DFT results

gas-phase reaction CH2CCHC(CH2)OH → CH2CCCCH2 + H2O; ωB97M(2)//PBE0-D3(BJ) (remark: not checked against measurements); molar enthalpy of reaction at 298 K 145.5 kJ/mol
gas-phase reaction Nb(OEt)5 + H2O → Nb(OH)(OEt)4 + EtOH; r2SCAN-D4//PBE0-D3(BJ) (remark: not checked against measurements); reaction enthalpy change, ΔH_rxn (298 K) 7.9 kJ/mol
gas-phase reaction Zr(CH3O)(MeCp)2(CH3) → Zr(CH3O)(MeCp)(CH3) + MeCp; r2SCAN-D4//PBE0-D3(BJ) (remark: not checked against measurements); molar enthalpy of reaction at 298 K 362.2 kJ/mol
gas-phase protolysis Cu(hfac)(vtms) + HCl → Cu(vtms)Cl + Hhfac, Hhfac: hexafluoroacetylacetone (enol), hfac: hexafluoroacetylacetonate, vtms: vinyltrimethylsilane, SiC5H12; PBE0-D3(BJ)//ωB97X-D3(BJ) (remark: the same calculation in ωB97M-V missed its lab check on transition metals' reaction enthalpies); enthalpy change from reactants to products at 298 K 13.9 kJ/mol
gas-phase reaction Ti(CH3)Cl3 → TiCl3 + CH3; r2SCAN+rVV10//PBE0-D3(BJ); molar enthalpy of reaction at 298 K 227.7 kJ/mol
gas-phase reaction Ta(CH3O)5 → TaO(CH3O)4 + CH3; RPBE//PBE0-D3(BJ) (remark: not checked against measurements); molar enthalpy of reaction at 298 K 306.5 kJ/mol
gas-phase reaction Si(NMe2)3(NEt2) → Si(NHEt)(NMe2)3 + C2H4; ωB97M(2)//PBE0-D3(BJ) (remark: not checked against measurements); reaction enthalpy change, ΔH_rxn (298 K) 77.0 kJ/mol
gas-phase abstraction from Al(CH3)2Cl by atomic hydrogen to form Al(CH3)2 and HCl; CCSD(T)//ωB97X-D3(BJ); enthalpy change from reactants to products at 298 K 83.4 kJ/mol
gas-phase reaction Ir(allyl)(cod) + H2 → IrH(cod) + propene, cod: 1,5-cyclooctadiene; CCSD(T)//PBE0-D3(BJ) (remark: not checked against measurements); reaction enthalpy change, ΔH_rxn (298 K) 120.8 kJ/mol
gas-phase reaction B(nPr)3 → BH(nPr)2 + propene; ωB97M-V//PBE0-D3(BJ) (remark: not checked against measurements); reaction enthalpy change, ΔH_rxn (298 K) 123.6 kJ/mol; ΔG (298 K, 1 bar) 69 kJ/mol; ΔG (500 K, 1 bar) 30 kJ/mol; ΔG (700 K, 1 bar) -9 kJ/mol
gas-phase reaction Ta(NEt2)5 + NH3 → Ta(NH2)(NEt2)4 + HNEt2; ωB97M-V//PBE0-D3(BJ) (remark: not checked against measurements); reaction enthalpy change, ΔH_rxn (298 K) -6.3 kJ/mol; ΔG (298 K, 1 bar) -24 kJ/mol; ΔG (500 K, 1 bar) -35 kJ/mol; ΔG (700 K, 1 bar) -47 kJ/mol
the gas-phase reaction Rh(acac)3 + NH3 → Rh(NH2)(acac)2 + Hacac, acac: acetylacetonato; ωB97M-V//PBE0-D3(BJ) (remark: not checked against measurements); reaction enthalpy change, ΔH_rxn (298 K) 148.1 kJ/mol; ΔG (298 K, 1 bar) 126 kJ/mol; ΔG (500 K, 1 bar) 109 kJ/mol; ΔG (700 K, 1 bar) 91 kJ/mol
gas-phase reaction CH3CH2SH + Si(O)(OSiH3)3 → CH2CH2SH + Si(OH)(OSiH3)3, second reactant: a molecular model of a non-bridging oxygen, which is an Si-O radical; surface modeled: silica; r2SCAN-D4//ωB97X-D3(BJ) (remark: not checked against measurements); enthalpy change from reactants to products at 298 K -91.9 kJ/mol
gas-phase reaction AlH2(SH) → AlH + H2S; CCSD(T)//PBE0-D3(BJ) (remark: not checked against measurements); reaction enthalpy change, ΔH_rxn (298 K) 224.8 kJ/mol
gas-phase reaction Ni(tmeda)Cl2 → NiCl2 + tmeda, tmeda: tetramethylethylenediamine; optB88-vdW//PBE0-D3(BJ) (remark: not checked against measurements); molar enthalpy of reaction at 298 K 187.1 kJ/mol
gas-phase ligand exchange Al(CH3CH(CH3)O)(CH3)2 + AlCl3 → Al(CH3CH(CH3)O)(CH3)Cl + Al(CH3)Cl2; r2SCAN-D4//ωB97X-D3(BJ) (remark: not checked against measurements); enthalpy change from reactants to products at 298 K -28.7 kJ/mol
gas-phase reaction In(OEt) → InH + MeCHO; ωB97M-V//PBE0-D3(BJ) (remark: not checked against measurements); reaction enthalpy change, ΔH_rxn (298 K) 157.5 kJ/mol; ΔG (298 K, 1 bar) 116 kJ/mol; ΔG (500 K, 1 bar) 85 kJ/mol; ΔG (700 K, 1 bar) 54 kJ/mol
the gas-phase reaction Al(CH3CH(CH3)O)(N(CH3)2)2 → Al(CH3CH(CH3)O)(N(CH3)2) + N(CH3)2; optB88-vdW//PBE0-D3(BJ) (remark: not checked against measurements); molar enthalpy of reaction at 298 K 354.5 kJ/mol
gas-phase reaction Al(N(CH3)2)2(iPr-amd) → Al(CH3CH(CH2)NC(CH3)NCH(CH3)CH3)(N(CH3)2) + HN(CH3)2, iPr-amd: N,N'-diisopropylacetamidinate; r2SCAN+rVV10//PBE0-D3(BJ) (remark: not checked against measurements); molar enthalpy of reaction at 298 K 213.3 kJ/mol
gas-phase reaction Al(CH3CH(CH3)O)(CH3)2 + Si(NH2)4 → Al(NHSi(NH2)3)(CH3)2 + CH3CH(CH3)OH, second reactant: a molecular model of an amino group; surface modeled: silicon nitride; CCSD(T)//ωB97X-D3(BJ) (remark: not checked against measurements; the new group bends back onto the metal, which a surface may not allow); enthalpy change from reactants to products at 298 K -12.6 kJ/mol
gas-phase reaction Nb(NEt2)5 → Nb(NHEt)(NEt2)4 + C2H4; r2SCAN-D4//PBE0-D3(BJ) (remark: not checked against measurements); reaction enthalpy change, ΔH_rxn (298 K) 76.0 kJ/mol
gas-phase formation of MoH(O)2F and Al(CH3)2F from MoO2F2 and AlH(CH3)2 via ligand exchange; ωB97M-V//ωB97X-D3(BJ) (remark: not checked against measurements); enthalpy change from reactants to products at 298 K -74.6 kJ/mol; Gibbs free energy of the products relative to the reactants at 100 °C and 1 bar -78.5 kJ/mol; Gibbs free energy of the products relative to the reactants at 200 °C and 1 bar -79.4 kJ/mol; Gibbs free energy of the products relative to the reactants at 300 °C and 1 bar -80.3 kJ/mol; Gibbs free energy of the products relative to the reactants at 400 °C and 1 bar -81.2 kJ/mol
gas-phase ligand exchange Mo(CH2CHCH2)Cp(CO)2 + Zn(C2H5)2 → Mo(C2H5)Cp(CO)2 + Zn(CH2CHCH2)(C2H5); PW6B95-D3(BJ)//ωB97X-D3(BJ) (remark: not checked against measurements); enthalpy change from reactants to products at 298 K 96.8 kJ/mol
gas-phase reaction AlH2F → AlH2 + F; r2SCAN-D4//PBE0-D3(BJ) (remark: not checked against measurements); molar enthalpy of reaction at 298 K 646.9 kJ/mol
the gas-phase reaction OsCp2 + H2O → OsCp(OH) + CpH; ωB97M(2)//PBE0-D3(BJ) (remark: not checked against measurements); reaction enthalpy change, ΔH_rxn (298 K) 286.0 kJ/mol
gas-phase reaction SiH3F → SiH2F + H; r2SCAN+rVV10//PBE0-D3(BJ) (remark: not checked against measurements); molar enthalpy of reaction at 298 K 374.0 kJ/mol
the gas-phase reaction AlH2(SiH3) → AlH + SiH4; ωB97M-V//PBE0-D3(BJ) (remark: not checked against measurements); reaction enthalpy change, ΔH_rxn (298 K) 102.1 kJ/mol; ΔG (298 K, 1 bar) 75 kJ/mol; ΔG (500 K, 1 bar) 57 kJ/mol; ΔG (700 K, 1 bar) 39 kJ/mol
the gas-phase reaction SiMe3(NC4H8) + HF → SiMe3F + pyrrolidine, NC4H8: pyrrolidino; PBE0-D3(BJ) (remark: not checked against measurements); reaction enthalpy change, ΔH_rxn (298 K) -83.3 kJ/mol; entropy of reaction at 298 K and 1 bar 24 J/(mol K)
gas-phase reaction CH3NNH → CH3 + NHN; CCSD(T)//PBE0-D3(BJ); molar enthalpy of reaction at 298 K 215.1 kJ/mol
the gas-phase reaction NbCl3 → NbCl2 + Cl; r2SCAN-D4//PBE0-D3(BJ) (remark: not checked against measurements); molar enthalpy of reaction at 298 K 426.9 kJ/mol
gas-phase reaction Al(N(CH3)2)2(CH3O) → Al(N(CH3)2)(CH3O) + N(CH3)2; ωB97M(2)//PBE0-D3(BJ) (remark: not checked against measurements); molar enthalpy of reaction at 298 K 381.6 kJ/mol
the gas-phase reaction Hf(NMe2)3(NEt2) → HfH(NMe2)3 + EtN=CHMe; ωB97M(2)//PBE0-D3(BJ) (remark: not checked against measurements); reaction enthalpy change, ΔH_rxn (298 K) 174.6 kJ/mol